First-principles data

crystal  symmetry  system  theory  remark  result
hexagonal boron nitride  -  C_{B}–N_{B}, at the measured lattice, charge 0, spin 1/2, about C1 symmetry, nucleus: N with 2 N at 1.40 to 1.41 Å, part of the defect and with the most spin  PBEsol on HSE06 geometries  -  ¹⁴N Fermi contact hyperfine constant 24.2 MHz; ¹⁴N anisotropic hyperfine constant b (A∥ = a + 2b) 34.0 MHz; e²Qq/h (¹⁴N) 4.31 MHz; Voronoi spin population of the atom 0.567 electrons
aluminum nitride  -  N_{i}–N_{i}, charge -1, spin 1/2, about C1 symmetry, nucleus: N with 4 Al at 1.82 to 1.95 Å, 2.39 Å from the atom with the most spin  hybrid DFT (HSE06)  -  ¹⁴N Fermi contact hyperfine constant 7.54 MHz; ¹⁴N anisotropic hyperfine constant b (A∥ = a + 2b) 2.98 MHz; e²Qq/h (¹⁴N) -1.10 MHz; EFG asymmetry parameter η 0.40; Voronoi spin population of the atom 0.054 electrons; integrated s spin density inside the atomic PAW sphere 0.003 electrons
gallium nitride  -  Hg_{Ga}, charge 0, spin 1/2, about Cs symmetry, nucleus: N with 3 Ga at 1.94 to 1.95 Å and 1 Hg at 2.32 Å, with the most spin  hybrid DFT (HSE06)  -  ¹⁴N Fermi contact hyperfine constant 23.7 MHz; ¹⁴N anisotropic hyperfine constant b (A∥ = a + 2b) 28.5 MHz; e²Qq/h (¹⁴N) 4.24 MHz; EFG asymmetry parameter η 0.03; Voronoi spin population of the atom 0.589 electrons; integrated s spin density inside the atomic PAW sphere 0.016 electrons
β-Si3N4  P63/m  Hf on Si's site next to a vacancy of N, charge -2, spin 1/2, on the N site with 3 Si at a mean 1.74 Å, about Cs symmetry, nucleus: N with 3 Si at 1.71 to 1.82 Å, 3.84 Å from the atom with the most spin, mean of 2 alike  r²SCAN on HSE06 geometries  in a test radical the isotropic part was over 25% off the all-electron value  ¹⁴N Fermi contact hyperfine constant 10.9 MHz; ¹⁴N anisotropic hyperfine constant b (A∥ = a + 2b) 0.91 MHz